Computed values

compound  case  method  remark  forward-switching intrinsic E_c, from the steepest gradient of the energy–polarization path [MV/cm]  intrinsic coercive field for backward switching, from the steepest slope of the energy path [MV/cm]
polar orthorhombic (Pca21) HfO2 with Si on 3.12% of the cation sites and uncompensated vacancies on 1.56% of the O sites  stress-free, one quasi-random Hf31SiO63 cell, uniform polarization reversal through the tetragonal structure  PBEsol  the same calculation in r2SCAN+rVV10 missed its lab check; real films switch at far lower fields  15.1  12.2
Ba-substituted polar orthorhombic ZrO₂ with Ba on 3.12% of cation sites and 1.56% of the O sites vacant to compensate it  (001) film at +1% biaxial strain, one quasi-random Zr31BaO63 cell, uniform polarization reversal with oxygen crossing the cation planes, through Pbcm  r2SCAN  the same calculation in r2SCAN+rVV10 missed its lab check; real films switch at far lower fields  15.6  15.0
Sc-substituted polar orthorhombic Hf₀.₅Zr₀.₅O₂ with Sc on 6.25% of cation sites and 1.56% of the O sites vacant to compensate it  stress-free, one quasi-random Hf15Zr15Sc2O63 cell, uniform polarization reversal through the tetragonal structure  r2SCAN  the same calculation in r2SCAN+rVV10 missed its lab check; real films switch at far lower fields  11.6  10.9
polar orthorhombic (Pca21) HfO₂ with Ce on 6.25% of the cation sites  (111) film at +1% biaxial strain, one quasi-random Hf30Ce2O64 cell, uniform polarization reversal through the tetragonal structure  r2SCAN+rVV10  this method missed its lab check; real films switch at far lower fields  15.9  16.0
polar orthorhombic (Pca21) HfO2 with W on 12.5% of the cation sites and compensating vacancies on 6.25% of the cation sites  stress-free, one quasi-random Hf26W4O64 cell, uniform polarization reversal through the tetragonal structure  LDA  the same calculation in r2SCAN+rVV10 missed its lab check; the tetragonal structure is distorted; real films switch at far lower fields  27.9  32.2
Cr-substituted polar orthorhombic Hf₀.₅Zr₀.₅O₂ with Cr on 6.25% of cation sites and 1.56% of the O sites vacant to compensate it  stress-free, one quasi-random Hf15Zr15Cr2O63 cell, uniform polarization reversal with oxygen crossing the cation planes, through Pbcm  LDA  the same calculation in r2SCAN+rVV10 missed its lab check; real films switch at far lower fields  20.5  17.4
boron-doped wurtzite AlN, 8.33% of cation sites, column-ordered along the c direction  stress-free, Al44B4N48 cell, uniform polarization reversal through the layered hexagonal structure  PBEsol  the same calculation in r2SCAN+rVV10 missed its lab check; real films switch at far lower fields  33.1  33.1
magnesium-doped wurtzite ZnO, 50% of cation sites, column-ordered along the c direction  stress-free, Zn24Mg24O48 cell, uniform polarization reversal through the layered hexagonal structure  LDA  the same calculation in r2SCAN+rVV10 missed its lab check; real films switch at far lower fields  10.6  10.6
polar orthorhombic (Pca21) HfO₂ with Si on 6.25% of the cation sites  (001) film at 0% biaxial strain, one quasi-random Hf30Si2O64 cell, uniform polarization reversal through the tetragonal structure  LDA  the same calculation in r2SCAN+rVV10 missed its lab check; the tetragonal structure is distorted; real films switch at far lower fields  13.5  13.7
polar orthorhombic (Pca21) Hf0.5Zr0.5O2 with Y on 6.25% of the cation sites and compensating vacancies on 1.56% of the O sites  (111) film at +2% biaxial strain, one quasi-random Hf15Zr15Y2O63 cell, uniform polarization reversal through the tetragonal structure  LDA  the same calculation in r2SCAN+rVV10 missed its lab check; real films switch at far lower fields  7.7  7.0
polar orthorhombic (Pca21) Hf0.5Zr0.5O2 with Ga on 6.25% of the cation sites and compensating vacancies on 1.56% of the O sites  (001) film at +1% biaxial strain, one quasi-random Hf15Zr15Ga2O63 cell, uniform polarization reversal with oxygen crossing the cation planes, through Pbcm  PBEsol  the same calculation in r2SCAN+rVV10 missed its lab check; real films switch at far lower fields  17.0  15.3
wurtzite AlN with Lu on 33.3% of the cation sites  (0001) film at +2% biaxial strain, one quasi-random Al32Lu16N48 cell, uniform polarization reversal through the layered hexagonal structure  r2SCAN+rVV10  this method missed its lab check; real films switch at far lower fields  20.2  20.3